Simulation summary

Ta(NH3)Br adsorbed on (10-11)-oriented ε-TaN terminated by nitrogen atoms by rev-vdW-DF2 → d(Ta_ads–N_surf), shortest 2.03 Å, minimum Ta(ads)-Ta(surf) bond distance 2.84 Å, Ta–Br bond distance in the adsorbate 2.51 Å, Ta–N bond distance in the adsorbate 2.30 Å, N–H bond distance in the adsorbate 1.03 Å